clean (100) surface of TiC, reaction Ru(tmm)(CO)3 → Ru(tmm)(CO)2* + CO* (Ru(tmm)(CO)3 = tricarbonyl(trimethylenemethane)ruthenium) at a full inhibitor layer of butanethiol (bound by BuSH → C4H9S* + H*; 2.5 per nm²), less one molecule per cell,, 1.21 nm² cell
functional: r2SCAN+rVV10
TS Ru···C distance, shorter reacting contact: 2.40 Å
longer reacting Ru-C distance at the transition state: 2.41 Å
length of the reacting C–Ti bond in the transition-state structure: 2.20 Å

clean (0001) facet of Ru, reaction Ru(tmm)(CO)3 → Ru(tmm)(CO)2* + CO* (Ru(tmm)(CO)3 = tricarbonyl(trimethylenemethane)ruthenium) at a full inhibitor layer of butyl(dimethylamino)dimethylsilane (bound by SiMe2(nBu)(NMe2) → SiC8H20N* + ½ H2; 1.9 per nm²), 1.57 nm² cell
functional: r2SCAN+rVV10
remark: the inhibitors move aside, over an unknown barrier
TS Ru···C distance, shorter reacting contact: 1.88 Å
longer reacting Ru-C distance at the transition state: 2.67 Å
transition-state Ru–Ru distance between the reacting atoms: 2.68 Å

clean (100) surface of TiN, reaction RuCpEt(CO)2 → Ru(C5H5)(CO)2* + Et* (RuCpEt(CO)2 = dicarbonyl(cyclopentadienyl)(ethyl)ruthenium) at a full inhibitor layer of acetic acid (bound by AcOH → C2H3O2* + ½ H2; 5.6 per nm²), 1.78 nm² cell
functional: r2SCAN+rVV10
remark: an unconfirmed saddle
length of the reacting Ru–C bond in the transition-state structure: 3.27 Å
length of the reacting C–Ti bond in the transition-state structure: 3.91 Å

clean (111) facet of Cu, reaction Ru(chd)(CO)3 → Ru(chd)(CO)2* + CO* (Ru(chd)(CO)3 = tricarbonyl(1,3-cyclohexadiene)ruthenium) at a full inhibitor layer of acetylacetone (enol) (bound by Hacac → C5H7O2* + ½ H2; 2.7 per nm²), less one molecule per cell,, 1.48 nm² cell
functional: r2SCAN+rVV10
remark: the inhibitors move aside, over an unknown barrier
length of the reacting Ru–C bond in the transition-state structure: 2.49 Å
length of the reacting Ru–Cu bond in the transition-state structure: 2.66 Å
length of the reacting C–Cu bond in the transition-state structure: 1.89 Å